Calculated properties

Within r2SCAN + spin-orbit coupling, holes in Ca4(CN2)N2 [Pnma] is found to have a thermoelectric power (TEP) at room temperature with doping of 1e+18 per cubic centimetre of 711 μV/K, a thermoelectric power (TEP) at room temperature with doping of 1e+19 per cubic centimetre of 512 μV/K, a thermoelectric power (TEP) at room temperature with doping of 1e+20 per cubic centimetre of 314 μV/K and a thermoelectric power (TEP) at room temperature with doping of 1e+21 per cubic centimetre of 117 μV/K.
Hole transport in CuNbS3 [Pnma, #62] was studied in r2SCAN + spin-orbit coupling (remark: The undoped crystal's own electrons and holes change the coefficient by 10 μV/K or more up to 10¹⁹ per cm³ at 600 K and up to 10²⁰ at 900 K, and the second set's often at heavier doping and lower temperature too. Those values hang on the gap, and on giving electrons and holes the same relaxation time. r2SCAN usually makes a gap too narrow. HSE06 gives these bands a gap of 1.01 eV), where its thermoelectric power (TEP) at room temperature with doping of 1e+18 per cubic centimetre equals 597 μV/K, its thermoelectric power (TEP) at room temperature with doping of 1e+19 per cubic centimetre equals 399 μV/K, its thermoelectric power (TEP) at room temperature with doping of 1e+20 per cubic centimetre equals 209 μV/K and its thermoelectric power (TEP) at room temperature with doping of 1e+21 per cubic centimetre equals 69 μV/K.
Conduction electrons in BiZnO2F [P4mm, #99] was studied in HSE06 + spin-orbit coupling, where its thermoelectric power (TEP) at room temperature with doping of 1e+18 per cubic centimetre equals -410 μV/K, its thermoelectric power (TEP) at room temperature with doping of 1e+19 per cubic centimetre equals -215 μV/K and its thermoelectric power (TEP) at room temperature with doping of 1e+20 per cubic centimetre equals -62 μV/K.
Within HSE06 + spin-orbit coupling, conduction electrons in Mg6Se5S [C2/m, #12] is found to have a thermoelectric power (TEP) at room temperature with doping of 1e+18 per cubic centimetre of -435 μV/K, a thermoelectric power (TEP) at room temperature with doping of 1e+19 per cubic centimetre of -242 μV/K and a thermoelectric power (TEP) at room temperature with doping of 1e+20 per cubic centimetre of -85 μV/K.